compound; theory; remark; result
decomposition of the BO adsorbate to B and O adatoms on ruthenium (101̄5); harmonic transition-state theory on rev-vdW-DF2; "this method missed its lab check on barriers; the barrier may be too low, as DFT didn't follow the whole path"; "log10 of the forward rate constant in s⁻¹ (200 °C) -4.5; log10 of the forward rate constant in s⁻¹ (300 °C) -1.5; log10 of the forward rate constant in s⁻¹ (400 °C) 0.5; log10 of the backward rate constant in s⁻¹ (300 °C, per site at unit coverages) 2.8"
the reaction SiF2(CH3)2* → SiF(CH3)2* + F* on Mo(110); harmonic transition-state theory on optB88-vdW//rev-vdW-DF2; the same calculation in rev-vdW-DF2 missed its lab check on barriers; "log10 of the forward rate constant in s⁻¹ (200 °C) 4.3; log10 of the forward rate constant in s⁻¹ (300 °C) 5.3; log10 of the forward rate constant in s⁻¹ (400 °C) 6.1; log10 of the backward rate constant in s⁻¹ (300 °C, per site at unit coverages) 2.2; log10 of the reaction probability per collision from the gas (300 °C) -6.1"